{"formula": "2H-molybdenum diselenide", "case": "Auᵢ center", "xc": "r2SCAN+rVV10", "remark": "this charge state isn't settled", "shortest Au–Se bond length, q = -1 [angstrom]": 2.63}
{"formula": "cristobalite-like germanium diselenide", "sg": "I4̄2d, tetragonal", "case": "Auᵢ center", "xc": "r2SCAN+rVV10", "remark": "this charge state isn't settled", "shortest Au–Se bond length, q = 0 [angstrom]": 2.54}